Calculated properties

According to r2SCAN, C$_\text{i}$ in trigonal Ta$_{2}$N (space group P-31m) (C kicks out one N and occupies its site, CH$_{4}$ and H$_{2}$ partial pressures of 1 bar each, neglecting compound formation) (remark: not checked against measurements; the lowest interstitial has a host atom off its site, which may take a high barrier to reach; in the undisturbed crystal it would dissolve less, bind to vacancies more strongly and perhaps move faster; beyond the dilute limit, so only a formal value) has a log₁₀ solubility of C (C/host atomic ratio) at 400 °C of 0.6 and a log₁₀ solubility of C (C/host atomic ratio) at 800 °C of 2.6.